Formula & Symmetry & System & Theory & Result & expt. \\
\hline
hexagonal TaS2(0001)/hexagonal NbB2(10-11) interface & - & - & r2SCAN+rVV10 & work of separation 1.33 J/m²; shortest distance across 2.02 Å; contact potential 1.68 eV & - \\
hexagonal tungstic oxide & P6/mmm & - & DFT (r2SCAN) & bulk modulus 194 GPa & WO3 (P21/c): bulk modulus 27 GPa \\
cubic ZnTe(111)A/rhombohedral Bi2GeTe4(0001) heterointerface, coincidence cell 2 & - & - & r2SCAN+rVV10 with HSE06 band edges & valence offset (film less substrate) 0.653 eV; conduction offset (film less substrate) 2.34 eV & - \\
orthorhombic Sr2Ta2O7(010)/tetragonal CuGaSe2(110) heterointerface & - & - & r2SCAN+rVV10 with HSE06 band edges & valence offset (film less substrate) -3.17 eV; conduction offset (film less substrate) -0.176 eV & - \\
cubic Ca(100)/cubic Cu(100) interface, coincidence cell 2 & - & - & r2SCAN+rVV10 & work of separation 1.85 J/m²; shortest distance across 2.63 Å; contact potential -1.73 eV & - \\
Ni2Si/InAs(110) Schottky contact & - & - & DFT (r2SCAN) & interface energy 1.33 J/m² & - \\
ThMg2Si2 & P4/mmm & partner: Mg(0001) & DFT (r2SCAN) & work of adhesion to Mg(0001) by r2SCAN 1.54 J/m²; wetting ratio with Mg(0001) by r2SCAN 1.26 & - \\
rhombohedral Ti2ReN & R-3m & - & DFT (r2SCAN) & volume 12.5 Å³/atom & - \\